First-principles data

We ran r2SCAN+rVV10 on a free-standing (-111) film of 10 cation layers cut from monoclinic (P21/c) Hf0.5Zr0.5O2 (Hf and Zr in alternate planes, bare) (remark: not checked against measurements) and found that its spacing between cation layers 7 and 8 (counted from the face with the higher vacuum level) is 3.149 Å, its spacing between cation layers 8 and 9 (counted from the face with the higher vacuum level) is 3.150 Å and its spacing between cation layers 9 and 10 (counted from the face with the higher vacuum level) is 3.165 Å. When a free-standing (011) film of 8 cation layers cut from polar orthorhombic (Pca21) ZrO2 (polar axis c, at +1.5% biaxial strain, bare, faces named by its polarization as cut) is calculated with r2SCAN+rVV10 (remark: not checked against measurements; the film left that phase as it relaxed, and what it became depends on the search), the spacing between cation layers 7 and 8 (counted from the polarization's positive face) is 1.077 Å. When a free-standing (100) slab of tetragonal (P42/nmc) HfO2 with 8 cation layers (atomic oxygen chemisorbed as peroxide, 3 per side in each 37 Å² surface cell, axes of the 3.6 × 3.6 × 5.2 Å cell) is calculated with r2SCAN+rVV10 (remark: not checked against measurements; it may have no barrier to the lower form; only metastable), the spacing between cation layers 7 and 8 (counted from the face with the higher vacuum level) is 1.722 Å.